First-principles data

[r2SCAN] TaWSi (Fmmm): theoretical density = 14.34 g/cm^3, E_compound − E_competing phases = 90 meV atom⁻¹, cohesive energy (E_coh) = 7.22 eV per atom, density of states at the Fermi energy = 0.71 per eV per atom
[r2SCAN] Sc5Sb4Se (Immm): bulk modulus = 73 GPa
[HSE06] BiW2Se2S2BrCl2 (P1): calculated band gap Eg = 1.84 eV
[rev-vdW-DF2] HfTiN2I2 (P2/c): atomic volume = 22.4 A^3/atom
[r2SCAN] NiTh5O8 (P-3m1), neutral point defect V_O: ΔM_tot per vacancy = -1.25 μ_B
[r2SCAN] Hf3Ge2SiO12 (C2/c): magnetic moment = 0.00 μ_B/atom
[r2SCAN] W2SiB2 (Pmmn), (111) slab: E_vac − EF = 4.57 eV
[r2SCAN+rVV10] TlDy2InSe4 (R-3m): enthalpy of formation = -1.55 eV per atom